With PBEsol, we obtain for GeSi2C3 (space group C2/m) a volume of 11 Å³/atom. Calculations on Fe6PtO8 (space group C2/m) with PBE+U yield a magnetic moment of 0.0 μB/atom.